formula & symmetry & method & remark & bulk modulus [GPa] & observed \\
\hline
GaSc2Al3N6 & P3m1 & r2SCAN & - & 244 & - \\
AuLi4 & I4/mmm & HSE06 & - & 24 & - \\
HgMg₃TeSe₃ & Amm2, No. 38 & LDA & - & 48 & - \\
Mo-Pd-Ir compound MoPd₂Ir & Cmcm, No. 63 & HSEsol & - & 289 & - \\
sodium lithium tin bromide (NaLiSn₂Br₆) & R3, No. 146 & HISS+SOC & - & 9 & - \\
CuGaSeS & Cc, No. 9 & PBEsol & - & 78 & - \\
ordered Mg₀.₅Zn₀.₅Y & Fm3̄m, No. 225 & MACE-MPA-0 (machine-learned potential) & - & 44 & - \\
Ca₂HfZrSbP₃ & Pm, No. 6 & PET-MAD-S 1.6 (machine-learned potential) & - & 76 & - \\
Mg₂SnGeS₆ & R3, No. 146 & SevenNet-l3i5 (machine-learned potential) & - & 67 & - \\
nickel gallium phosphide (NiGaP) & F4̄3m, No. 216 & AM05 & - & 139 & - \\
Ti-Cu compound TiCu & Pmma, No. 51 & MACE-MPA-0 (machine-learned potential) & - & 121 & - \\
CaAl2Te4 & I422 & PBEsol & - & 31 & - \\
francium sodium indium fluoride (Fr₂NaInF₆) & Fm3̄m, No. 225 & LDA+SOC & - & 48 & - \\
Ca-Cu-Tl compound CaCu₄Tl & F4̄3m, No. 216 & vdW-DF-C09 & - & 99 & - \\
copper indium selenide (CuInSe₂) & R3m, No. 160 & PBEsol & - & 60 & CuInSe2 (chalcopyrite, I-42d): bulk modulus 48 GPa \\
SrAs₂Se₄ & P1, No. 1 & PBEsol & - & 19 & - \\
InGa2B2Bi5 & R3m & PET-MAD-S 1.6 (machine-learned potential) & - & 46 & - \\
palladium aluminum antimonide (PdAlSb) & F4̄3m, No. 216 & SevenNet-l3i5 (machine-learned potential) & - & 91 & - \\
Hf2ZrS2Se4 & C2/m & PET-OMat-S+D3(BJ) (machine-learned potential) & - & 39 & - \\
lithium gallium vanadium oxide (Li₂GaVO₄) & I4̄, No. 82 & MACE-MPA-0 (machine-learned potential) & - & 79 & - \\
Y₂Ag₂Te₃Se & Cm, No. 8 & PET-MAD-S 1.6 (machine-learned potential) & - & 46 & - \\
In-Ni-Sn compound InNiSn & F4̄3m, No. 216 & HSE06 & - & 94 & - \\
Hf-Zr-Zn compound HfZr₂Zn₃ & P4/mmm, No. 123 & PBEsol & - & 122 & - \\
Ba₂SF₂ & P3̄m1, No. 164 & vdW-DF-C09 & - & 56 & - \\
Hf-Al compound Hf₄Al & I4/m, No. 87 & SevenNet-0 (machine-learned potential) & - & 109 & - \\
Hf-Pd-Cu-Sn compound HfPdCuSn & F4̄3m, No. 216 & PET-MAD-S 1.6 (machine-learned potential) & - & 134 & - \\
Sr-Ag-Ga compound Sr₂AgGa & Amm2, No. 38 & MACE-MPA-0 (machine-learned potential) & doubtful: it relaxed to a cell whose proportions differ from the given one's by over 8% & 24 & - \\
cesium lithium gallium chloride (Cs₂LiGaCl₆) & P3̄m1, No. 164 & PBEsol & - & 14 & - \\
zirconium nickel arsenide (Zr₂NiAs₄) & P4̄m2, No. 115 & PET-OMat-S (machine-learned potential) & - & 117 & - \\
Ga₂AlB₃N₂Sb₄ & Cm, No. 8 & PET-MAD-S 1.6 (machine-learned potential) & - & 81 & - \\
calcium magnesium selenide (CaMg₂Se₃) & Immm, No. 71 & PET-MAD-S 1.6 (machine-learned potential) & - & 60 & - \\
GaGePb & R3̄m, No. 166 & MACE-MPA-0 (machine-learned potential) & - & 36 & - \\